formula, system, theory, nearest-neighbor Mn–O distance (3 O atoms) [Å], Mn–O stretching force constant for the 3 nearest O neighbors [eV/Å²], distance between Mn and its 4th closest O neighbour [Å], Mn–O stretching force constant for the 4th nearest O atom [eV/Å²]
wurtzite ZnO, "Mn at the Zn position, neutral defect with 5 unpaired electrons", r2SCAN, 2.03, 6.3, 2.04, 5.7